Task: estimate the rev-vdW-DF2//r2SCAN+rVV10 result for AlMe2Cl adsorbed on bare β-Si3N4(10-10) (coverage 0.76 per nm², reacted: split into AlCH3 (on N), CH3 (on Si) and Cl (on Si), 1 Al-C and 1 Al-Cl bonds opened) (remark: not checked against measurements).
Answer: reactive adsorption energy (against half a free [AlMe2Cl]2 molecule) -6.37 eV